First-principles data

Within PBEsol, interstitial F in an amorphous HfO2/amorphous SiO2 stack between TiN(001) electrodes with 1.7 extra O per nm² (2.0 Å from the electrode's outer plane at interface 2 (with the amorphous SiO2), 8.6×10¹³ per cm²) (remark: one site in one model; only its sign was checked against measurements) is found to have an electron Schottky barrier shift (positive if the effective work function rises) of 0.09 eV.
Within r2SCAN+rVV10, a wurtzite-structured Ga0.67Sc0.33N(0001) thin film with titanium-terminated TiB2(0001) top and bottom electrodes shorted together (8 cation planes thick, ordered alloy with zigzag chains of the rarer cation, AlB2-type TiB2 strained to fit the film, single domain, planes counted from the interface that the polarization points away from) (remark: not checked against measurements; the electrode is strained by up to 5.3%; an interface reacted) is found to have an average cation charge from Bader analysis in cation layer 1 of 1.13 e, an average cation charge from Bader analysis in cation layer 2 of 1.66 e, an average cation charge from Bader analysis in cation layer 3 of 1.70 e, an average cation charge from Bader analysis in cation layer 4 of 1.70 e, an average cation charge from Bader analysis in cation layer 5 of 1.70 e and an average cation charge from Bader analysis in cation layer 6 of 1.69 e.
oxygen vacancy near the HfO2/Ge(001) interface (0.4 Å into the amorphous HfO2 from interface 1, the upper (001) face of Ge against HfO2) was studied in HISS (remark: one site in one model; shallow levels aren't counted), where its charge state of lowest formation energy over the whole Ge band gap equals 0.00 e.
A nearest-neighbor Nb_Hf–Zr_Hf pair in monoclinic HfO2 (P21/c) (charge -1, spin 1, about C1 symmetry) was studied in r2SCAN on HSE06 geometries, where its integrated spin density summed over all Hf sites equals 0.11 electrons, its integrated spin density summed over all Nb sites equals 1.43 electrons, its integrated spin density summed over all O sites equals 0.43 electrons and its integrated spin density summed over all Zr sites equals 0.03 electrons.